Computed values

We ran r2SCAN+D3(BJ)-ATM on IrTi3 [Fm-3m] (remark: not the ground state) and found that its density of states within about 0.2 eV of the Fermi energy is 0.690 states/eV per atom, its mean carrier speed at the Fermi energy is 2.536 10⁵ m/s, its electron spin polarization in an energy window around EF is -31.03 %, its maximum site-projected spin moment is 1.469 Bohr magnetons and its structural energy difference relative to the Pm-3n form is -6.75 meV atom⁻¹.